Computed values

1. a-SiO₂ (4.1 OH/nm²), band of the rock of CH2 bonded to C and N (mixed with the rock of CH3 bonded to C; the lower in wavenumber of 2 such; 2 modes per cell) at the reacting site before the step O-H* + (O)2Hf(NEtMe)2* → (O)3Hf(NEtMe)* + HNEtMe (earlier: Hf(NEtMe)4 binds at O-H and loses NEtMe as HNEtMe, then the grafted group loses NEtMe as HNEtMe to another O-H), 1.5 nm² surface cell: r2SCAN+rVV10 (remark: such values missed their lab check in r2SCAN+rVV10; one small patch, and a learned potential made the glass) harmonic wavenumber (intensity-weighted mean) 808 cm-1, harmonic wavenumber with D in place of H 595 cm-1
2. hydroxylated monoclinic HfO2(001), with 7.6 bridging OH per nm², band of the symmetric Mo-O stretch of O bonded to two Hf and Mo (one mode per cell) at the reacting site after the step O-H* + O-MoO2Cl* → (O)2MoO2* + HCl (earlier: MoO2Cl2 binds at O-H and loses Cl as HCl), 1.1 nm² cell: PBEsol (remark: such values missed their lab check in r2SCAN+rVV10; the product may have lower forms) harmonic wavenumber 675 cm-1
3. wurtzite zinc monoxide, Al–Mg defect pair (Al_Zn–Mg_Zn), charge +1, Cs symmetry, local vibrational mode: the 2nd highest of 9: HSE06 at r2SCAN's lattice (remark: its lab check passed, but had no case like this) harmonic wavenumber 698 cm-1
4. adsorbate-free Mo(110), band of the symmetric C-H stretch of CH3 bonded to Si (one mode per cell) at the reacting site after the step SiMe3(NMe2) → SiMe3* + NMe2*, 1.1 nm² surface cell: r2SCAN+rVV10 (remark: such values missed their lab check in r2SCAN+rVV10; the product may have lower forms) harmonic wavenumber 2988 cm-1, anharmonic wavenumber (Morse estimate) 2859 cm-1, harmonic wavenumber with D in place of H 2145 cm-1
5. Si(100)-(2×1):H,NH₂ (one of each per dimer, NH₂ at the same end of every dimer in a row), band of the antisymmetric deformation of CH3 bonded to C (mixed with the antisymmetric deformation of CH3 bonded to N; scissor of CH2 bonded to C and N; 7 modes per cell) at the reacting site after the step N-H* + Hf(NEtMe)4 → N-Hf(NEtMe)3* + HNEtMe, 1.2 nm² surface cell: rev-vdW-DF2 (remark: the product may have lower forms) harmonic wavenumber (intensity-weighted mean) 1441 cm-1
6. cubic gallium monoarsenide, Se–Si defect pair (Se_As–Si_As), charge 0, Cs symmetry, local vibrational mode: the 3rd highest of 3, mainly a stretch of Ga-Si: r²SCAN harmonic wavenumber 383 cm-1, harmonic wavenumber (64-site cell, one k-point) 382 cm-1, harmonic wavenumber (³⁰Si in place of ²⁸Si at the defect's Si) 373 cm-1
7. p(2×2)-O on Ru(0001) at a quarter monolayer in hcp hollows, band of the bend of CH bonded to two C and Pt (the 2nd highest in wavenumber of 5 such; one mode per cell) at the reacting site after the step Pt(MeCp)Me3 → C9H15Pt* + H* (Pt(MeCp)Me3 dissociates at a C-H bond of the ring's methyl), 1.0 nm² surface cell: rev-vdW-DF2 (remark: such values missed their lab check in r2SCAN+rVV10; the product may have lower forms) harmonic wavenumber 1216 cm-1
8. mixed adlayer of H₂S, SH and H on sphalerite-structure ZnS(110), formed by adsorbing one molecule per top-layer Zn and dissociating a third of the molecules, band of the S-H stretch of weakly hydrogen-bonded SH2 bonded to Zn (the 3rd highest in wavenumber of 4 such; one mode per cell), 1.2 nm² surface cell: rev-vdW-DF2 harmonic wavenumber 2223 cm-1